Computed values

1. amorphous SiO$_2$ surface with an OH density of 4.1 nm⁻², reaction O-H* + O-SiCl3* → (O)2SiCl2* + HCl (later ligand exchange; following O-H* + SiCl4 → O-SiCl3* + HCl; the grafted Si is bonded to one O of the surface), in-plane supercell area 1.45 nm²: transition-state theory on ωB97M-V//r2SCAN+rVV10 with a CCSD(T) cluster correction (remark: r2SCAN+rVV10 missed its lab check on barriers; one patch of a glass that a learned potential made) log10 of the rate constant of crossing the barrier in s⁻¹ (100 °C) -5.1, log10 of the rate constant of crossing the barrier in s⁻¹ (200 °C) -1.6, log10 of the rate constant of crossing the barrier in s⁻¹ (300 °C) 0.6, log10 of the rate constant of crossing the barrier in s⁻¹ (400 °C) 2.1